DFT results

We ran r2SCAN on MnFe15 (space group Pm-3m) and found that its ΔEf is 0.03 eV per atom.
When HfTiMoPd (space group P4mm) is calculated with PET-OMat-S (machine-learned potential), the B0 is 153 GPa.
We ran r2SCAN on SrAg2GeS4 (space group Pmn21) ((100) biaxial strain, ε = +3%) and found that its harmonic mean of the directional hole effective masses is 1.014 m_e, its E_strained − E_unstrained is 3.672 meV per atom and its average in-plane stress (tensile positive) is 0.808 GPa.
We ran PBEsol on B4P3Sb (space group Amm2) and found that its ΔEf is -0.11 eV per atom.
We ran SOGGA on Pb2CdS2Se (space group C2) (remark: doubtful: it includes the strain energy of another functional's geometry) and found that its ΔEf is -0.48 eV per atom.
When Zr3PtS6Se2 (space group C2/m) is calculated with HSE06, the theoretical lowest direct bandgap is 1.329 eV.
We ran r2SCAN+D3(BJ) on C8H7ClO2Ru (space group P-1) (P = 2 GPa) and found that its volume per atom is 10.1 Å3/atom.
We ran LDA on Zn4InAlO7 (space group P63/mmc) (remark: doubtful: it includes the strain energy of another functional's geometry) and found that its ΔEf is -2.21 eV per atom.
We ran r2SCAN+rVV10 on PdAlF6 (space group C2/m) and found that its crystal density is 4.429 g/cm3, its average distance from each atom to its closest neighbor is 1.830 Å, its a-axis lattice constant is 4.882 Å, its b is 8.132 Å, its c is 4.860 Å and its lattice parameter β (conventional cell) is 106.0 deg.
We ran PBEsol on CaCd3Se2Te2 (space group P3m1) and found that its theoretical lowest direct bandgap is 0.587 eV.
We ran r2SCAN+D3(BJ) on ZnGa2SiO6 (space group P-6m2) and found that its crystal density is 5.287 g/cm3, its average distance from each atom to its closest neighbor is 1.811 Å, its a-axis lattice constant is 3.125 Å, its c is 12.21 Å and its Si-site bond length averaged over the 5 nearest neighbours is 1.751 Å.
We ran PBEsol on indium monosulfide (space group I4/mmm) and found that its N(E) within ~0.2 eV of EF is 0.055 states/eV per atom.
When UPd2Si2 (space group I4/mmm) (+1.2% biaxial strain in the (001) plane) is calculated with MS1, the magnetic moment is 0.00 Bohr magnetons per atom.
When Ru4O5 (space group Cmcm) is calculated with HSE06, the ΔEf is -0.35 eV per atom.
When V5AlC2 (space group Immm) is calculated with HSE06, the N(E) within ~0.2 eV of EF is 0.319 states/eV per atom.
When W3MoCu2Co10 (space group P4/mmm) is calculated with PBEsol, the volume per atom is 11.4 Å3/atom.
We ran HSE06 on TiAu4 (space group I4/m) and found that its volume per atom is 16.9 Å3/atom.
When V4FeTe4 (space group I4/m) is calculated with PBEsol, the magnetic moment is 0.20 Bohr magnetons per atom.
When LaSH (space group P-6m2) is calculated with SCAN+rVV10, the harmonic mean of the directional hole effective masses is 0.458 m_e.
We ran PBEsol on ZrPd2In (space group Fm-3m) and found that its volume per atom is 17.4 Å3/atom.
When Ca3ZnO (space group Pm-3m) ((110) biaxial strain, ε = -1%) is calculated with LDA, the N(E) within ~0.2 eV of EF is 0.761 states/eV per atom, the E_strained − E_unstrained is 1.575 meV per atom and the average in-plane stress (tensile positive) is -1.174 GPa.
When Fe6Mn3PdNi2 (space group P4/mmm) is calculated with PBEsol (remark: doubtful), the magnetic moment is 0.74 Bohr magnetons per atom.
We ran SCAN on Cu3NbSe3Te (space group R3m) and found that its effective mass of electrons is 1.05 m_e.
When HfMo3Se2Te6 (space group P3m1) (+2.4% uniaxial strain along [0001], other dimensions held) is calculated with PBEsol, the theoretical Eg is 0.00 eV.
We ran rVV10 on C5H6N2O4 (space group P-1) (remark: doubtful) and found that its effective mass of electrons is 3.10 m_e.
We ran rSCAN on Hg2ZnS3 (space group P-3m1) (remark: doubtful: it includes the strain energy of another functional's geometry) and found that its ΔEf is -0.28 eV per atom.
We ran MN15-L on BaPbGe2O6 (space group Fm-3m) and found that its theoretical lowest direct bandgap is 0.689 eV.
When Pd2Co3Pt2Ni (space group I-4m2) is calculated with EAM (force field) (remark: without LO-TO splitting), the highest Γ-point phonon frequency is 258 1/cm.
When MgAl2SnO6 (space group P-3m1) is calculated with SevenNet-l3i5 (machine-learned potential) (remark: doubtful: it includes the strain energy of another functional's geometry), the ΔEf is -2.39 eV per atom.
We ran r2SCAN on CoMn (space group P4/mmm) (remark: doubtful: the cell isn't fully relaxed) and found that its magnetic moment is 0.71 Bohr magnetons per atom.
We ran r2SCAN+rVV10 on LaPd3Ge (space group Imma) and found that its volume per atom is 19.7 Å3/atom.
We ran PBEsol on Ba2DyBiO6 (space group Fm-3m) (P = 8 GPa) (remark: doubtful: the average over energy may be far from the value at the Fermi level itself, and can even change the other way) and found that its N(E) within ~0.2 eV of EF is 0.355 states/eV per atom.